When WZ indium arsenide is calculated with SevenNet-l3i5 (machine-learned potential), the B<sub>0</sub> is 50 GPa. Measurements on InAs (zincblende, F-43m) find a bulk modulus of 60 GPa.